Calculated properties

r2SCAN gives PtC₂N₂ (No. 8) a net magnetic moment μ of 0.0 μB/atom.
r2SCAN predicts that ScLiSe₂ (No. 59) has a formation energy of -1.8 eV per atom.
anisotropic Eliashberg theory in r²SCAN gives ThYLa₆ (No. 225) an anisotropic Eliashberg Tc (r2SCAN) of 12.6 K.
DD-r²SCANH with spin-orbit coupling gives PbGeS3 (Cc) a computed VBM–CBM gap of 3.0 eV. In experiments on PbGeS3 (monoclinic, P21/c), the band gap is 2.57 eV.
r²SCAN+rVV10 with independent particles and r²SCAN+rVV10's gap, where absorption reaches 1 per μm predicts that ZnYCsTe₃ (No. 63) (gap: own, wavelength: 2000, thickness: 500) has an absorption onset (α = 1 μm⁻¹) of 1.94 eV.
r²SCAN+rVV10 predicts that Co₃Ge₂Si (No. 191) has a formation energy of -0.1 eV per atom.
phonons alone in PBEsol, at 300 K predicts that PtNi₂Zr (No. 139) has an electron mean free path λ (300 K) of 11.8 nm.
r2SCAN predicts that molybdenum dihydride (No. 186) has a formation energy of 0.1 eV per atom.